Calculated properties

formula	space group	theory	conduction-band effective mass parallel to the ab plane [m_0]	electron effective mass along c [m_0]
tetragonal protactinium tetrabromide	I41/amd	r²SCAN+rVV10	11	35